Calculated properties

With harmonic transition-state theory on optB88-vdW//rev-vdW-DF2, we obtain for Al(CH3)Cl2(a) → AlCl2(a) + CH3(a) on the ruthenium (0001) surface (remark: the same calculation in rev-vdW-DF2 missed its lab check on barriers; a bond is so stretched that an adsorbate may be little more than its pieces; no saddle, as the path falls straight to the products) a log10 of the forward rate constant in s⁻¹ (200 °C) of 9.5, a log10 of the forward rate constant in s⁻¹ (300 °C) of 9.8 and a log10 of the forward rate constant in s⁻¹ (400 °C) of 9.9.